Task: estimate the one-shot HSE06 on r²SCAN+rVV10 orbitals and geometries result for a substrate-free Hf0.5Zr0.5O2 film 4 cation layers thick, cut parallel to the (100) plane of the monoclinic P21/c crystal (Hf and Zr in alternate planes, bare) (remark: not checked against measurements; the k-mesh can miss a band edge).
Answer: EA (bulk band edge, mean of both faces) 3.12 eV

Task: estimate the HSE06 on r²SCAN+rVV10 geometries result for a free-standing (011) film of 8 cation layers cut from polar orthorhombic (Pca21) HfO2 (polar axis c, with 2 × (F⁻ added on the positive face and O replaced by F on the negative face) per 37 Å² cell) (remark: not checked against measurements; it may have no barrier to the lower form; only metastable; the k-mesh can miss a band edge).
Answer: electron affinity from the bulk CBM at the positive polar surface 0.80 eV and electron affinity (EA) based on the bulk conduction band edge, on the face with negative polarisation charge 0.40 eV

Q: What does r²SCAN+rVV10 give for a t-ZrO2 (112) slab in vacuum (P42/nmc, 8 cation layers) (indexed on a 3.6 × 3.6 × 5.2 Å cell, with 1 NH3 taken up on each face per 37 Å² cell) (remark: not checked against measurements; it may have no barrier to the lower form; sensitive to the arrangement of H; only metastable; the k-mesh can miss a band edge)?
A: The χ (from bulk CBM, face with higher E_vac) is 2.82 eV and the χ (bulk CBM, lower-E_vac side) is 2.68 eV.

Q: What does r²SCAN+rVV10 give for a free-standing (112) film of 6 cation layers cut from anatase (I41/amd) TiO2 (bare) (remark: not checked against measurements; the k-mesh can miss a band edge)?
A: The EA (bulk band edge, mean of both faces) is 5.63 eV.